Calculated properties

Crystal & Symmetry & Method & Remark & Result \\
\hline
TiZrCuO$_{5}$ & P2$_{1}$2$_{1}$2$_{1}$, no. 19 & r²SCAN+U & - & E$_{form}$ -2.86 eV atom⁻¹ \\
orthorhombic TiYO$_{3}$ & - & r²SCAN+U & - & mean local plus induced spin moment per Ti atom 1 μB \\
Ir$_{2}$Sr$_{3}$Ge$_{4}$ & C2/m, no. 12 & r²SCAN & - & ε′(633 nm) 3.2; ε$_{2}$ at 633 nm 10 \\
Nd$_{3}$LiSiS$_{7}$ & P6$_{3}$, no. 173 & r²SCAN shifted to the HSE06 gap & 4f levels left out & optical absorption edge at 1 μm⁻¹ (direct transitions only) 3.30 eV; theoretical absorption edge offset above E$_{g}$ 0.55 eV; optical absorption edge at 10 μm⁻¹ (direct transitions only) 3.67 eV; α$_{direct}$ at λ = 589 nm 0.00 per μm; ideal PCE at 0.5 μm absorber thickness (direct transitions only) 3.2 % \\
VPaPb$_{2}$O$_{6}$ & P2$_{1}$/c, no. 14 & HSE06 & - & theoretical E$_{gap}$ 2.48 eV \\
SnAg$_{3}$Y$_{4}$ & I4/mmm, no. 139 & r²SCAN & - & total DOS at the Fermi energy calculated with SOC 0.60 per eV per atom \\
Rb7SmFe6O2(PO4)8 & P-1 & HSE06 & 4f levels left out & theoretical direct gap E$_{g}$^dir 3.70 eV \\
IrY$_{8}$S$_{3}$ & P6$_{3}$mc, no. 186 & r²SCAN+rVV10 & - & E$_{form}$ -1.26 eV atom⁻¹ \\
RhYLa$_{2}$O$_{6}$ & P2$_{1}$/c, no. 14 & r²SCAN & - & K$_{0}$ 169 GPa \\
Al$_{2}$Zn$_{9}$La$_{3}$ & Immm, no. 71 & r²SCAN & - & resistivity–mean free path product along the worst axis 35.8 ×10⁻¹⁶ Ω m² \\
RbK3Np2Te6 & C2/m & r²SCAN+rVV10 & - & electron density-of-states effective mass 13 m_0; effective density of states for electrons at T = 300 K 1.1e+21 cm⁻³; energy offset of the next same-spin conduction band 0.09 eV; effective mass (holes) 1.3 m_0; effective hole mass for density of states calculations 2.8 m_0; valence band effective density of states N$_{v}$ at 300 K 1.2e+20 cm⁻³ \\
UCrTl$_{2}$Cl$_{8}$ & P-1, no. 2 & r²SCAN+U+rVV10 & - & net magnetic moment μ 0.50 μB/atom \\